[HSE06 hybrid DFT] Sr2AsF [R-3m]: calculated electronic band gap = 1.73 eV
[HSE06 hybrid DFT] Ba2CrNbO6 [Fm-3m], -0.8% uniaxial strain along [111] (remark: not the ground state): highest spin magnetic moment among all atomic sites = 2.800 Bohr magnetons
[MACE-MPA-0 (machine-learned potential)] Y₃As₂Bi [P3̄m1, No. 164], ordered, space group P3m1, 33% unlike pairs: Hill-averaged shear modulus GH = 38.10 GPa, E_VRH = 95.81 GPa, C11 = 109.4 GPa, C12 = 33.18 GPa, C13 = 50.52 GPa, C33 = 105.8 GPa
[r2SCAN meta-GGA] Re3Co [P63/mmc], on the lattice of Mn3Co: electronic DOS in a window of about ±0.2 eV centered on the Fermi energy = 0.645 states/eV per atom
[HSE03+SOC] In₈AlGaP₆Sb₄ [C2, No. 5], sheared by +1.5% between the [100] and [010] axes: calculated Eg^dir = 0.349 eV
[GGA-PBEsol] Mg₂NaAlSe₄ [I4̄2m, No. 121], at the lattice parameters of Mg₂AgAlSe₄: C33 = 58.79 GPa, C44 = 17.84 GPa, isotropic Poisson ratio (VRH) = 0.406, longitudinal wave speed cL in a polycrystal = 4.444 km/s, transverse wave speed cT in a polycrystalline solid = 1.764 km/s, ΘD (elastic) = 203.2 K
[MACE-MPA-0 (machine-learned potential)] Mo3NP [Cmcm] (remark: doubtful: the cell is unstable against strain in DFT): bulk modulus K = 260 GPa
[r2SCAN meta-GGA] Ni₇Ge₂Si₂ [P3m1, No. 156], under 6 GPa pressure: length of lattice vector a = 3.856 Å, c-axis length = 9.709 Å, calculated density = 8.132 g/cm³, average nearest-neighbor distance = 2.288 Å, smallest first-neighbour distance of germanium = 2.226 Å, longest Ge bond length in the first coordination shell = 2.585 Å